Computed values

Compound  Space group  Functional  Lattice parameter a [Å]  c lattice constant [Å]
TiTaNb4N6  P3m1  r2SCAN meta-GGA  2.943  17.08